First-principles data

According to r²SCAN+rVV10//rev-vdW-DF2, the reaction Ni(iPr-dad)2* → Ni(iPr-dad)* + iPr-dad* on Al/Ni-terminated NiAl(110) precovered with 4.9 C2H5 per nm² (1.64 nm² cell, iPr-dad: 1,4-diisopropyl-1,4-diazabutadiene) (remark: the same calculation in rev-vdW-DF2 missed its lab check on clean surfaces' barriers; a lower path may have been missed) has an activation energy from the adsorbed reactant of 2.50 eV and a TS energy vs. gas-phase reactant of 1.72 eV.
At the r²SCAN+rVV10//rev-vdW-DF2 level, the reaction Zr(CH3O)(MeCp)2(CH3)* → Zr(MeCp)2(CH3)* + CH3O* on Al-terminated D023-ZrAl3(110) (remark: the same calculation in rev-vdW-DF2 missed its lab check; the barrier may be too low, as DFT didn't follow the whole path) shows an activation energy from the adsorbed reactant of 0.81 eV and a TS energy vs. gas-phase reactant of -0.61 eV.
At the RPBE//rev-vdW-DF2 level, the reaction CH3CH2CCHCCHCH* → CH3CHCCHCCHCH* + H* on Co/Si-terminated CoSi2(110) shows an activation energy from the adsorbed reactant of 0.58 eV.
At the RPBE//rev-vdW-DF2 level, CHNH$_{2}$* → NH$_{2}$* + CH* on Si/Ti-terminated Ti$_{5}$Si$_{3}$(0001) (remark: the program warned about an electronic state) shows an activation energy from the adsorbed reactant of 0.67 eV.